r²SCAN on HSE06 geometries gives the C-Be pair (C_N–Be_B) in zinc-blende BN (charge -1, spin 1/2, about C3v symmetry, nucleus: N with 3 B at 1.53 Å and 1 Be at 1.63 Å, 2.76 Å from the atom with the most spin, mean of 3 alike) (remark: in a test radical the isotropic part was over 25% off the all-electron value) an isotropic ¹⁴N hyperfine coupling a of 4.87 MHz and an axial ¹⁴N hyperfine coupling b (A∥ = a + 2b) of 1.67 MHz.
HSE06 on r²SCAN+rVV10 geometries predicts that a slab model of the orthorhombic Pca21 Hf0.5Zr0.5O2 (001) surface (free-standing, 6 cation layers) (polar along c, alternating Hf/Zr cation planes, 26 Å² surface cell with 1 HF added per face, faces named after the polarization direction as cut) (remark: not checked against measurements; the film left that phase as it relaxed, and what it became depends on the search; rough, as the bare film leaves this phase) has an energy change from the bare film (per HF taken up, negative if favorable) of -2.183 eV.
optB88-vdW//rev-vdW-DF2 gives the HCOOH* → COOH* + H* step on the (0001) facet of Ru precovered with 1.3 COD per nm² (1.59 nm² cell, cod: 1,5-cyclooctadiene) (remark: the same calculation in rev-vdW-DF2 missed its lab check on clean surfaces' barriers; the clean surface's cell may differ in width) an energy of the transition state less that on the clean surface, both relative to the gas of 0.16 eV.
rev-vdW-DF2 gives the band of the bend of CH bonded to two C (mixed with the C-C stretch of CH bonded to two C; the 4th highest in wavenumber of 6 such; one mode per cell) at the reacting site after the step RuCp2 → Ru(C5H5)* + C5H5* on bare Al(111) (1.1 nm² cell) (remark: not checked against measurements; the product may have lower forms) an infrared intensity (per cell, field normal to the surface) of 0.1 km/mol.
harmonic transition-state theory on RPBE//rev-vdW-DF2 gives the surface reaction SiCl3* → SiCl2* + Cl* on CsCl-type RuSi (110), Ru/Si-terminated, carrying 14.4 Si per nm² beforehand (slab cell with a surface area of 0.97 nm²) a log10 of the forward rate constant in s⁻¹ (200 °C) of 3.5, a log10 of the forward rate constant in s⁻¹ (300 °C) of 5.1 and a log10 of the forward rate constant in s⁻¹ (400 °C) of 6.2.
PBEsol predicts that an ordered alloy with Si on 1 of 16 Ge sites in Ge [Fd-3m] (neutral Ge15Si cell of symmetry F-43m) has a mean lattice constant a (of the host's cell) of 5.655 Å.
HSE06 predicts that Ge on Cd's site in zinc-blende CdTe [F-43m] has a distance from the Ge atom to its nearest neighbour, Te (charge +2) of 2.64 Å, a displacement of the Ge atom from the lattice site (charge +2) of 0.01 Å, a distance from the Ge atom to its nearest neighbour, Te (charge +1) of 2.74 Å and a displacement of the Ge atom from the lattice site (charge +1) of 0.08 Å.
DD-PBE0 on HSE06 geometries gives the La-La pair (La_Zr–La_Zr) in zircon (O4SiZr) (charge -1, spin 1/2, about Cs symmetry, nucleus: La with 8 O at 2.27 to 2.49 Å, part of the defect, 2.39 Å from the atom with the most spin) a net spin on the atom (in its Voronoi cell) of 0.006 electrons.
rev-vdW-DF2//r²SCAN+rVV10 predicts that the ligand transfer O* + CH3COCl → O-CO(CH3)* + Cl*, which hands Cl to a top Si atom (originally bonded to 4 O) on amorphous SiO2 with 1.4 free OH per nm² (1.45 nm² cell) (remark: not checked against measurements; one patch of a glass that a learned potential made; the site is in a strained three-membered ring; the surface is metastable, as it has a lower form) has an adsorption energy before reaction (negative if bound) of -0.84 eV, a reaction energy (from the separated reactants to the product) of -1.23 eV and a reaction energy (from the separated reactants to the product, at the best site found) of -1.38 eV.
RPBE ΔSCF on r²SCAN+rVV10 geometries gives a Cl atom (bonded to Si) of intact adsorbed SiMe2Cl2 on clean (111) surface of iridium (areal coverage of 0.98 per square nanometer) (remark: not checked against measurements; at best metastable, as a reacted form is lower; the hole is probably overscreened in this small cell; a charge-transfer final state, so the main line may lie higher) a core-level Cl 2p3/2 binding-energy shift (relative to Cl bonded to Si in gaseous SiMe2Cl2, after adding the adsorbate-free surface's work function) of -0.51 eV.
DD-PBE0 on HSE06 geometries predicts that the Ga-Ga pair (Ga_Ge–Ga_Ge) in tetragonal GeO2 (charge 0, spin 1, about Cs symmetry, nucleus: Ga with 6 O at 1.89 to 2.06 Å, part of the defect, 2.06 Å from the atom with the most spin) has a quadrupole coupling eQVzz/h of ⁶⁹Ga of -14.7 MHz and a net spin on the atom (in its Voronoi cell) of -0.006 electrons.
rev-vdW-DF2 predicts that Al(CH3)2Cl* dissociation to Al(CH3)2* and Cl* on the Al/Ir-terminated IrAl(110) surface at a preadsorbed Al coverage of 3.9 nm⁻² (slab cell with a surface area of 1.02 nm²) (remark: this method missed its lab check on clean surfaces' barriers; it may split as it lands) has an activation barrier from the adsorbed reactant of 0.37 eV.